formula	system	theory	remark	result
gaseous SeMe(CF3)	name: methyl(trifluoromethyl)selenium	ωB97M-V//ωB97X-D3(BJ)	-	selenium 4p content of the orbital containing the added electron in the fragmented negative ion 93 %; √⟨r²⟩ for the orbital holding the added electron in the fragmented anion 1.5 Å
gaseous SeCl(NHMe)	name: chloro(methylamido)selenium	ωB97M-V//ωB97X-D3(BJ)	-	selenium 4p content of the orbital containing the added electron in the fragmented negative ion 72 %; nitrogen 2p content of the orbital containing the added electron in the fragmented negative ion 25 %; √⟨r²⟩ for the orbital holding the added electron in the fragmented anion 1.6 Å
gaseous SeMe(vinyl)	name: methyl(vinyl)selenium	ωB97M-V//ωB97X-D3(BJ)	the ion is at best metastable	selenium 4p content of the orbital containing the added electron in the fragmented negative ion 80 %; carbon 2p content of the orbital containing the added electron in the fragmented negative ion 19 %; √⟨r²⟩ for the orbital holding the added electron in the fragmented anion 1.9 Å